Computed values

When LuSc3B8 (P6/mmm, hexagonal) is calculated with PET-OMat-S (machine-learned potential), the elastic Debye temperature θD is 886.9 K.
We ran PBEsol on HSE06 bands+SOC on LiZrPtGa (F-43m, cubic) ((001) in-plane biaxial strain of +1.5%) and found that its isotropically averaged electron mobility μe at 300 K is 20.44 cm2/V·s, its electron mobility (strain-plane average, 300 K) is 20.40 cm2/V·s and its μe,⊥(300 K) along the strain-plane normal is 20.54 cm2/V·s.
We ran GGA-PBEsol on ordered Cs0.5Rb0.5NaZr0.5Ti0.5O3 (Amm2, orthorhombic) and found that its volume per atom is 16.2 Å³ per atom.
We ran GGA-PBEsol on ordered Cd0.5Mg0.5S0.25Se0.75 (P3m1, trigonal) and found that its orientationally averaged effective hole mass (harmonic average) is 0.386 m₀, its shear modulus (VRH average) is 15.23 GPa, its Young's modulus (Voigt–Reuss–Hill average) is 41.61 GPa, its elastic stiffness c11 is 73.63 GPa and its elastic stiffness c12 is 44.19 GPa.
When Bi4Sb2Se3 (P-3m1, trigonal) is calculated with HSE06+D3, the computed band-gap energy is 0.72 eV.
We ran PET-OMAD-S (machine-learned potential) on SnGe4C (I-4m2, tetragonal) and found that its wavenumber of the lowest-lying optical phonon at the Brillouin zone centre (negative if imaginary) is 54.33 1/cm.
We ran HSE03+SOC on ordered Ti2CS0.5Se0.5 (P-6m2, hexagonal) and found that its mean density of states in a window of roughly ±0.2 eV centred on EF is 0.234 states/eV per atom.
We ran DFT-LDA on ordered Ta0.25Nb0.75CoGe (P-43m, cubic) and found that its shear modulus (VRH average) is 111.3 GPa, its Young's modulus (Voigt–Reuss–Hill average) is 284.3 GPa, its largest normal-mode wavenumber at the simulation cell's Brillouin-zone center is 319.4 1/cm, its mixing energy relative to NbCoGe and TaCoGe in the F-43m structure is -0.301 meV/atom, its Hill-averaged Poisson ratio is 0.277 and its vL (polycrystal) is 6.217 km/s.